1. rock-salt LaSe [Fm-3m], (001) surface, 12.2 Å film: PBE ⟨d_NN⟩ 3.009 angstrom, separation of the film's two opposite outermost atomic planes 9.524 angstrom, shortest interatomic distance 2.952 angstrom
2. (010)-oriented Ba2AlSb surface [Amm2], film 10.5 angstroms in thickness: PBE ⟨d_NN⟩ 3.162 angstrom, separation of the film's two opposite outermost atomic planes 8.013 angstrom, shortest interatomic distance 2.794 angstrom